{"compound": "NbTeI", "space_group": "R3m, No. 160", "method": "r²SCAN+rVV10", "ρ_calc [g/cm³]": 6.90, "decomposition energy ΔE_d (compound minus competing phases) [meV atom⁻¹]": 54, "cohesive energy [eV atom⁻¹]": 4.14}
{"compound": "RbTe4", "space_group": "P21/c", "method": "r²SCAN+rVV10", "ρ_calc [g/cm³]": 4.97, "decomposition energy ΔE_d (compound minus competing phases) [meV atom⁻¹]": 52, "cohesive energy [eV atom⁻¹]": 2.57}
{"compound": "InHfS₂", "space_group": "R-3m, No. 166", "method": "r2SCAN", "ρ_calc [g/cm³]": 6.17, "decomposition energy ΔE_d (compound minus competing phases) [meV atom⁻¹]": 79, "cohesive energy [eV atom⁻¹]": 4.94, "Fermi-level density of states [per eV per atom]": 0.46}
{"compound": "Li₄HgP₂", "space_group": "Immm, No. 71", "method": "r²SCAN+rVV10", "ρ_calc [g/cm³]": 3.26, "decomposition energy ΔE_d (compound minus competing phases) [meV atom⁻¹]": 119, "cohesive energy [eV atom⁻¹]": 2.55}
{"compound": "RbTaO₂Cl₂", "space_group": "P4/mmm, No. 123", "method": "r²SCAN+rVV10", "ρ_calc [g/cm³]": 4.83, "decomposition energy ΔE_d (compound minus competing phases) [meV atom⁻¹]": 78, "cohesive energy [eV atom⁻¹]": 5.43}
{"compound": "Tl₂Ti₄O₉", "space_group": "C2/m, No. 12", "method": "r2SCAN", "ρ_calc [g/cm³]": 5.88, "decomposition energy ΔE_d (compound minus competing phases) [meV atom⁻¹]": 1, "cohesive energy [eV atom⁻¹]": 6.07}
{"compound": "Y₂S₃", "space_group": "C2/m, No. 12", "method": "r2SCAN", "ρ_calc [g/cm³]": 3.51, "decomposition energy ΔE_d (compound minus competing phases) [meV atom⁻¹]": 22, "cohesive energy [eV atom⁻¹]": 5.81, "experimental value": "Y2S3 (P21/m): cohesive energy = 5.91 eV per atom (heats of formation); Y2S3 (δ, P21/m): density = 3.87 g/cm³"}
{"compound": "NaPt₃B", "space_group": "P6/mmm, No. 191", "method": "r2SCAN", "ρ_calc [g/cm³]": 13.91, "decomposition energy ΔE_d (compound minus competing phases) [meV atom⁻¹]": -70, "cohesive energy [eV atom⁻¹]": 5.37, "Fermi-level density of states [per eV per atom]": 0.27}
{"compound": "CsRb₂Cl₃", "space_group": "P-3m1, No. 164", "method": "r2SCAN", "ρ_calc [g/cm³]": 3.52, "cohesive energy [eV atom⁻¹]": 3.22}
{"compound": "MgTi3N4", "space_group": "R-3m", "method": "r2SCAN", "ρ_calc [g/cm³]": 4.81, "decomposition energy ΔE_d (compound minus competing phases) [meV atom⁻¹]": 2, "Fermi-level density of states [per eV per atom]": 0.28}
{"compound": "LaP3O9", "space_group": "C2221", "method": "r2SCAN", "ρ_calc [g/cm³]": 3.42, "decomposition energy ΔE_d (compound minus competing phases) [meV atom⁻¹]": -10, "cohesive energy [eV atom⁻¹]": 5.78, "experimental value": "LaP3O9 (amorphous): density = 3.26 g/cm³ (melt-quenched glass)"}
{"compound": "AgSnSb₃Te₃", "space_group": "R3m, No. 160", "method": "LDA", "ρ_calc [g/cm³]": 7.33, "Fermi-level density of states [per eV per atom]": 0.22}